First-principles data

## aluminium arsenide (F-43m, cubic), 90° partial dislocation of Shockley type, Burgers vector 1/6⟨112⟩, line along ⟨110⟩, glide plane (111), core structure: glide set, with the single-period reconstruction, dipole array with cores 20 Å apart
dielectric-dependent r²SCAN hybrid on r²SCAN geometries results
remark: the same calculation in HSE06 missed its lab check; the cell has little or no gap, so it may not be converged; an electronic state is unsure; bands overlap or are partly filled
highest occupied electronic state of the two cores, referenced to the bulk valence band edge (bulk Eg = 2.35 eV): 1.04 eV
lowest unoccupied level relative to the bulk VBM (over both cores, bulk band gap 2.35 eV): 1.15 eV